Crystal  Space group  Functional  Result
orthorhombic CsCoScTe3  Cmcm  r²SCAN+rVV10  E_f -1.01 eV atom⁻¹
monoclinic Y6PtAs2Te3  C2/m  r²SCAN+rVV10  g(EF) 0.44 per eV per atom
rhombohedral Zn3Al2SeS5  R3  DFT (r2SCAN)  bulk modulus divided by modulus of rigidity 1.84; longitudinal speed of sound 5.16 km/s; transverse sound velocity 2.90 km/s; average acoustic velocity 3.22 km/s; Debye temperature TD 347 K; minimal lattice thermal conductivity (k_min) 0.79 W/m·K
tetragonal GaSn2Ge  I-42d  DFT (r2SCAN)  Sn 5p electron count per atom (filled states) 2.4; band center ε_5p − EF of occupied Sn states -2.56 eV; Ge 4s electron count per atom (filled states) 1.4; band center ε_4s − EF of occupied Ge states -8.39 eV; Ge 4p electron count per atom (filled states) 2.8; band center ε_4p − EF of occupied Ge states -2.60 eV